First-principles data

ScIn2Al [P4/mmm, no. 123] | optB88-vdW | lowest zone-center optical phonon frequency (negative if imaginary) 76.12 cm^-1
ZrTi2TaN4 [R3m, no. 160] | rSCAN | D(E) averaged from about 0.2 eV below to about 0.2 eV above E_F 0.391 states/eV per atom
Rh3Al5 [P-6m2, no. 187] | optB86b-vdW (remark: doubtful) | D(E) averaged from about 0.2 eV below to about 0.2 eV above E_F 0.533 states/eV per atom
InGe2NbO8 [I-4m2, no. 119] | r2SCAN (remark: doubtful) | m_h* (harmonic average over directions) 2.832 m0